Computed values

revTPSS predicts that a Ga-for-Be substitution (Ga_Be) in BeO in P4_2/mnm, no. 136 (1 in 16) has a calculated largest Eg near the Fermi energy of 4.594 eV and a calculated energy gap between occupied and unoccupied states of 0.000 eV. Measurements on undoped BeO (adamantine) find a band gap of 10.5 eV (300 K).

r2SCAN gives GaBP2 in P-4m2 a calculated largest Eg near the Fermi energy of 0.656 eV and a calculated energy gap between occupied and unoccupied states of 0.656 eV.